{"compound": "monoclinic Cu₂NiO₂", "space_group": "C2/c", "system": "up-down-up-down spin configuration", "method": "PBEsol+U", "magnetic moment per atom [μ_B/atom]": 0.00}
{"compound": "LuVPO", "space_group": "Pmma", "system": "+2% biaxial strain in the (100) plane", "method": "PBEsol+DMFT", "maximum dynamically screened moment of a d shell in the paramagnetic state [μB]": 2.826, "max. instantaneous d moment [μB]": 3.000}